* CuAl₂O₄ (I4₁/amd), at T = 300 K: r2SCAN κL along a 6.0 W/m-K, lattice contribution to the b-axis thermal conductivity 6.0 W/m-K, phonon thermal conductivity parallel to c 6.4 W/m-K
* Hf₂RuPdSb₂ (I4̄2d), at T = 300 K: r2SCAN κL along a 12 W/m-K, lattice contribution to the b-axis thermal conductivity 12 W/m-K, phonon thermal conductivity parallel to c 12 W/m-K
* Na₂PdCl₄ (P4/ncc), at T = 300 K: r2SCAN κL along a 1.1 W/m-K, lattice contribution to the b-axis thermal conductivity 1.1 W/m-K, phonon thermal conductivity parallel to c 0.75 W/m-K
* CdAlSbTe (R3m), at T = 600 K: r²SCAN+rVV10 lattice thermal conductivity κL 3.4 W/m-K, phonon thermal conductivity of the isotopically pure crystal 3.4 W/m-K, lattice thermal conductivity κL for 100 nm grains 2.2 W/m-K, lattice thermal diffusivity (D_lat) 2.6 mm²/s, constant-volume volumetric heat capacity ρc_v 1.29 MJ/(m³ K), heat-capacity-weighted anharmonic linewidth-to-frequency ratio in percent 2.7